Task: estimate the PBEsol on HSE06 geometries result for a Mn-for-Zr substitution in monoclinic O2Zr (P21/c, #14) (charge +2, spin 1/2, about C1 symmetry, nucleus: Zr with 7 O at 2.03 to 2.33 Å, 3.94 Å from the atom with the most spin) (remark: hardly checked against measurements for such a metal; the ground state is unsure; may be spin-contaminated; the isotropic part is numerically unsure by about 3 MHz; the isotropic part lacks core polarization).
Answer: isotropic ⁹¹Zr hyperfine coupling a -14.0 MHz